Simulation summary

* TaV<sub>3</sub>O<sub>7</sub> (P1): r2SCAN+U magnetization M 0.00 Bohr magnetons per atom
* ErReO<sub>5</sub> (I-4): PBE0 (remark: 4f moments left out) magnetization M 0.00 Bohr magnetons per atom
* CoFe<sub>3</sub>S<sub>4</sub> (P-42m): r2SCAN magnetization M 0.00 Bohr magnetons per atom
* half-Heusler ScPtSb (F-43m): HSE06 magnetization M 0.00 Bohr magnetons per atom
* ZnGa<sub>2</sub>SnAs<sub>4</sub> (I-42m): HSE06 magnetization M 0.00 Bohr magnetons per atom
* Ag<sub>2</sub>CuTaSe<sub>4</sub> (P-42m): r2SCAN+rVV10 magnetization M 0.00 Bohr magnetons per atom
* LiNbO3-type ZnSnO3 (R3c): r2SCAN magnetization M 0.00 Bohr magnetons per atom
* Sc<sub>3</sub>S<sub>4</sub> (Cmmm): r2SCAN magnetization M 0.00 Bohr magnetons per atom
* Sr<sub>4</sub>CrTiV<sub>2</sub>O<sub>12</sub> (Cmmm): r2SCAN+U magnetization M 0.00 Bohr magnetons per atom
* La<sub>2</sub>Mn<sub>2</sub>O<sub>7</sub> (Fd-3m): r2SCAN+U magnetization M 0.55 Bohr magnetons per atom
* Ag<sub>2</sub>NiV<sub>2</sub>O<sub>7</sub> (C2/c): r2SCAN+U (remark: the magnetic order is undecided) magnetization M 0.00 Bohr magnetons per atom
* ScHO (R-3m): HSE06 magnetization M 0.00 Bohr magnetons per atom